Formula & Symmetry & System & Theory & Remark & Result \\
\hline
cubic Sc2O3 & Ia-3 & vacancy of O, net spin 0 μB at charge +2 and 1 μB at charge +1 & HSE06 & such barriers missed their lab check, and real ones can be far lower & non-radiative electron-capture barrier by Marcus theory, starting from charge state +2 0.28 eV; height of the crossing point above the initial-state minimum in the configuration coordinate diagram, hole capture at q = +1 1.34 eV; Marcus barrier height for hole trapping at the defect with charge +1 1.17 eV \\
3C-SiC & F-43m & Cl on C's site, net spin 0 μB at charge +3 and 1 μB at charge +2 & HSE06 & such barriers missed their lab check, and real ones can be far lower & non-radiative electron-capture barrier by Marcus theory, starting from charge state +3 0.84 eV \\
monoclinic ZrO$_{2}$ & #14 & substitutional Ba on the Zr site (BaZr), net spin 1 μB at charge +1 and 0 μB at charge 0 & HSE06 & the same atoms are lower as another defect; from an extrapolated curve; such barriers missed their lab check, and real ones can be far lower & non-radiative electron-capture barrier by Marcus theory, starting from charge state +1 2.11 eV \\
cuprite Cu$_{2}$O & - & substitutional Zn on the Cu site (ZnCu), net spin 0 μB at charge +1 and 1 μB at charge 0 & DD-r2SCAN & other motions may carry the capture; such barriers missed their lab check, and real ones can be far lower & non-radiative electron-capture barrier by Marcus theory, starting from charge state +1 0.21 eV \\
monoclinic HfO$_{2}$ & #14 & substitutional S on the O site neighboring an O vacancy (SO–VO), on the O site with 3 Hf neighbours at a mean 2.08 Å and the O site with 3 Hf neighbours at a mean 2.08 Å, net spin 1 μB at charge +3 and 0 μB at charge +2, in a metastable form at charge +3 & HSE06 & it has rearranged away from the named sites; one charge is never the lowest (negative U); the carrier changes its orbital on the way; the host also self-traps holes; such barriers missed their lab check, and real ones can be far lower & Marcus barrier height for hole trapping at the defect with charge +2 0.03 eV \\
HfZrO$_{4}$ & #7 & substitutional Mg on the Hf site neighboring interstitial H (Mg$_\text{Hf}$–H$_\text{i}$), net spin 1 μB at charge 0 and 0 μB at charge -1, in a metastable form at charge 0 & r2SCAN & one charge is never the lowest (negative U); from an extrapolated curve; such barriers missed their lab check, and real ones can be far lower & non-radiative electron-capture barrier by Marcus theory, starting from charge state 0 2.01 eV \\
rutile TiO$_{2}$ & - & substitutional Pd on the Ti site (PdTi), net spin 0 μB at charge 0 and 1 μB at charge -1 & r2SCAN & depends on the cell's size; such barriers missed their lab check, and real ones can be far lower & non-radiative electron-capture barrier by Marcus theory, starting from charge state 0 0.02 eV \\
sapphire (Al$_{2}$O$_{3}$) & - & interstitial Mo (Mo$_\text{i}$), net spin 2 μB at charge +2 and 1 μB at charge +1 & r2SCAN & such barriers missed their lab check, and real ones can be far lower & non-radiative electron-capture barrier by Marcus theory, starting from charge state +2 0.64 eV; Marcus barrier height for hole trapping at the defect with charge +1 2.46 eV \\
β-Ga2O3 & C2/m & vacancy of Ga next to interstitial H, on the Ga site with 4 O neighbours at a mean 1.84 Å, net spin 2 μB at charge +2 and 1 μB at charge +1 & DD-r2SCAN & the same atoms are lower as another defect; the carrier changes its orbital on the way; one vibration describes it poorly; such barriers missed their lab check, and real ones can be far lower & non-radiative electron-capture barrier by Marcus theory, starting from charge state +2 0.28 eV \\
ZB GaAs & - & As vacancy neighboring interstitial H (V$_\text{As}$–H$_\text{i}$), net spin 1 μB at charge -1 and 0 μB at charge -2 & DD-r2SCAN & one charge is never the lowest (negative U); the same atoms are lower as another defect; one vibration describes it poorly; from an extrapolated curve; such barriers missed their lab check, and real ones can be far lower & non-radiative electron-capture barrier by Marcus theory, starting from charge state -1 0.03 eV; height of the crossing point above the initial-state minimum in the configuration coordinate diagram, hole capture at q = -2 0.76 eV; Marcus barrier height for hole trapping at the defect with charge -2 0.06 eV \\
wurtzite GaN & P63mc & Ca on Ga's site next to Mn on Ga's site, net spin 2 μB at charge +1 and 3 μB at charge 0 & r2SCAN & such barriers missed their lab check, and real ones can be far lower & non-radiative electron-capture barrier by Marcus theory, starting from charge state +1 0.38 eV; Marcus barrier height for hole trapping at the defect with charge 0 0.01 eV \\
diamond cubic Si & Fd-3m & N on Si's site next to Sn on Si's site, net spin 0 μB at charge +1 and 1 μB at charge 0 & HISS & other motions may carry the capture; the carrier moves to other atoms on the way, and a lower barrier may exist; such barriers missed their lab check, and real ones can be far lower & non-radiative electron-capture barrier by Marcus theory, starting from charge state +1 0.04 eV \\